| Formula | Space group | System | Functional | Migration barrier for Fe by vacancies along the easiest path, by a learned potential [eV] |
|---|---|---|---|---|
| Fe5Co4 | I4/mmm | ion: Fe, by: vacancy, directions: 1 | a learned potential (on structures that it relaxed and DFT didn't) | 0.63 |